DFT results

Within PET-OMat-S (machine-learned potential), ordered ZnS₀.₂Se₀.₆Te₀.₂ [Imm2] is found to have an atomic volume of 24.0 Å³ per atom.